Calculated properties

A sheet of SnGe2Si3P6 was studied in PBE0@PBE, where its electron affinity (EA) equals 3.4 eV.